First-principles data

D03 Cu3Al, mercury substitutional on aluminum, 1 in 8; DFT-PBEsol; DOS within ~0.4 eV of EF 0.272 states/eV per atom
NaLi2LaP2 (11-20) in P-3m1, 10.7 Å film; DFT-HSE06; E_vac − E_VBM 4.10 eV